Calculated properties

interstitial C near the a-HfO2/a-InGaZn4O7 interface, 1.1 Å into the amorphous InGaZn4O7 from interface 2, bonded to 3 O at charge +4, bonded to 1 In + 2 O at charge 0 by r²SCAN (remark: one site in one model; a metastable level in HSE06; the glass itself may hold the carrier; its depth differs with its charge; the same calculation in HSE06 missed its lab check) -> (+3/+2) charge transition level above the a-InGaZn4O7 VBM 1.21 eV
interstitial Ga near the a-Al2O3/a-InGaZn4O7 interface, 0.2 Å from interface 1 on the a-Al2O3 side, q = +3: 4 O neighbours, q = +1: 3 O + 2 Zn neighbours by TASK (remark: one site in one model; includes a wider rearrangement of the stack; the defect moves or rebonds away from this site; not converged with the cell's size; its depth differs with its charge; the same calculation in HSE06 missed its lab check) -> (+3/+1) charge transition level above the a-InGaZn4O7 VBM 1.96 eV